Calculated properties

We ran hybrid DFT (HSE06) on substitutional tantalum on the vanadium site in rhombohedral IrV$_{3}$Zr$_{2}$ in R-3m, no. 166 (1 in 12) and found that its substitutional energy is 0.21 eV.